- gaseous ZrOF2, name: difluorooxozirconium: ωB97M-V//ωB97X-D3(BJ) contribution of oxygen 2p atomic orbitals to the molecular orbital that loses an electron on vertical ionization 80 %, contribution of zirconium 4d atomic orbitals to the molecular orbital that loses an electron on vertical ionization 10 %, contribution of fluorine 2p atomic orbitals to the molecular orbital that loses an electron on vertical ionization 8 %, rms radius of the orbital vacated by ionization without geometry relaxation 1.2 Å